First-principles data

We ran DFT-r2SCAN on an O atom (bonded to 3 In; 3.11 Å from the defect) at interstitial H (charge -1; as H on metal; nearest metals Ga at 1.6 Å, Zn at 2.1 Å, Ga at 3.2 Å, Zn at 3.4 Å and In at 3.7 Å) in low-density a-InGaZnO4 (ρ = 4.75 g/cm³) (remark: not checked against measurements; a learned potential made the glass; usually not the lowest form at this charge; without the cell's charged background, about 0.2 eV higher per unit of positive charge; with the core hole its sign may differ) and found that its initial-state contribution to the O 1s binding energy shift from the average over O atoms in the defect-free film is -0.39 eV and its initial-state O 1s core-level binding energy shift relative to the same atom in the defect-free structure is -0.08 eV.